{"formula": "In2O3 (cubic, Ia-3) with 6.25% Ce occupancy of the In sublattice (1.9×10²¹ cm⁻³)", "case": "periodic supercell, dopant charge state q = 0, site next to 6 O, undoped r2SCAN cell parameters, site point group 2, SOC not included", "xc": "TASK on r²SCAN geometries", "remark": "not checked against measurements; another form is close in energy, and other methods may prefer it; dopant states pin the Fermi level, so the carrier count is an estimate", "Ce contribution to the conduction band minimum [%]": 0.8, "spin splitting at the bottom of the conduction band (E_minority − E_majority) [eV]": 0.008}